Calculated properties

According to DFT (r2SCAN), Cu2Cr3TaS8 (R-3m) has an E_hull of 0.0 meV atom⁻¹, a cohesive energy of 4.53 eV per atom, a mass density of 4.86 g cm⁻³ and a formation energy E_f calculated with spin–orbit coupling (SOC) of -0.967 eV per atom.